First-principles data

HgBaO2 [R-3m], -1.5% biaxial (0001) strain at constant perpendicular cell length / revPBE / computed E_g: 2.50 eV
AlBNSb [R3m] / SCAN / computed E_g: 0.00 eV